{"compound": "Ga2Al2Sb3P7", "space_group": "Imm2", "method": "DFT (LDA)", "density of states within about 0.4 eV of the Fermi energy [states/eV per atom]": 0.283}
{"compound": "Ba2GeSe4", "space_group": "No. 40", "method": "DFT-PBEsol", "conduction-band effective mass [mₑ]": 0.45}
{"compound": "InZnLa2", "space_group": "No. 25", "method": "DFT-r2SCAN", "heat of formation [eV per atom]": -0.47}
{"compound": "ordered In0.125Ga0.875As", "space_group": "No. 160", "method": "DFT-r2SCAN", "atomic volume [Å^3/atom]": 23.4}